First-principles data

| compound | symmetry | case | theory | result |
|---|---|---|---|---|
| Ac2O2BrCl | P4mm | - | r2SCAN | D_calc 7.366 g/cc; average nearest-neighbor distance 2.767 angstrom; average bond length from Br to its 18 closest atoms 3.699 angstrom; average bond length from Cl to its 18 closest atoms 3.660 angstrom |
| TiMo2NbS8 | #44 | O_i× defect, 24-atom cell | r2SCAN+D3(BJ) | maximum atomic displacement in the host lattice 0.731 angstrom |
| (11-20)-oriented Ga2Al2P3As surface | #156 | 3.9 Å film | r2SCAN | electron affinity χ 3.70 eV |
| BaIr4In6 | I-42m | (001) surface, 9.9 Å film | PBEsol | E_surf 1.30 J m-2 |